compound & space group & system & method & remark & result \\
\hline
Au4In5Sn3 & I-42m & Hg atom occupying an In lattice site (HgIn) (site 3 of 3), 10% Hg substitution & DFT (r2SCAN) & doubtful: the k-mesh, or the interpolation on it, may be too coarse & length of lattice vector a 6.641 Å; cell length c 13.15 Å; ΔV_atom/V_atom -0.390 % \\
Hf6Zr2C3N5 & Cm & - & hybrid DFT (HSE06) & - & density of electronic states g(E) within roughly 0.4 eV on either side of the Fermi level 0.208 states/eV per atom \\